{"compound": "defect chalcopyrite cadmium gallium telluride", "method": "an optimally tuned hybrid (PBE-based, with a spin-orbit correction)", "computed lowest direct band gap minus fundamental band gap from the optimally tuned hybrid [eV]": 0.07}
{"compound": "Li2TiN2", "space_group": "P-3m1", "method": "an optimally tuned hybrid (PBE-based)", "computed lowest direct band gap minus fundamental band gap from the optimally tuned hybrid [eV]": 0.66, "tuned short-range exact-exchange admixture [%]": 14.4, "position variance ⟨r²⟩ − ⟨r⟩² of the tuning Wannier function [Å²]": 1.76}
{"compound": "CsK2Lu3O6", "space_group": "No. 12", "method": "an optimally tuned hybrid (PBE-based, with a spin-orbit correction)", "computed lowest direct band gap minus fundamental band gap from the optimally tuned hybrid [eV]": 0.19}
{"compound": "LaTh2O4N", "space_group": "No. 160", "method": "an optimally tuned hybrid (PBE-based, with a spin-orbit correction)", "computed lowest direct band gap minus fundamental band gap from the optimally tuned hybrid [eV]": 0.00}
{"compound": "Lu(CN2)F", "space_group": "No. 47", "method": "an optimally tuned hybrid (PBE-based, with a spin-orbit correction)", "computed lowest direct band gap minus fundamental band gap from the optimally tuned hybrid [eV]": 0.47}
{"compound": "GeSi2O6", "space_group": "No. 96", "method": "an optimally tuned hybrid (PBE-based, with a spin-orbit correction)", "computed lowest direct band gap minus fundamental band gap from the optimally tuned hybrid [eV]": 0.00}
{"compound": "LiSiBO4", "space_group": "I-4", "method": "an optimally tuned hybrid (PBE-based)", "computed lowest direct band gap minus fundamental band gap from the optimally tuned hybrid [eV]": 0.52, "tuned short-range exact-exchange admixture [%]": 37.2, "position variance ⟨r²⟩ − ⟨r⟩² of the tuning Wannier function [Å²]": 1.58}
{"compound": "betaII-lithium zinc orthosilicate", "method": "an optimally tuned hybrid (PBE-based, with a spin-orbit correction)", "computed lowest direct band gap minus fundamental band gap from the optimally tuned hybrid [eV]": 0.04}
{"compound": "NaGaF4", "space_group": "No. 88", "method": "an optimally tuned hybrid (PBE-based, with a spin-orbit correction)", "computed lowest direct band gap minus fundamental band gap from the optimally tuned hybrid [eV]": 0.00}
{"compound": "Cu3PSeS3", "space_group": "No. 31", "method": "an optimally tuned hybrid (PBE-based, with a spin-orbit correction)", "computed lowest direct band gap minus fundamental band gap from the optimally tuned hybrid [eV]": 0.09}
{"compound": "MgZnBe4N4", "space_group": "No. 160", "method": "an optimally tuned hybrid (PBE-based, with a spin-orbit correction)", "computed lowest direct band gap minus fundamental band gap from the optimally tuned hybrid [eV]": 0.65}
{"compound": "Li6MgHfO6", "space_group": "No. 146", "method": "an optimally tuned hybrid (PBE-based, with a spin-orbit correction)", "computed lowest direct band gap minus fundamental band gap from the optimally tuned hybrid [eV]": 0.00}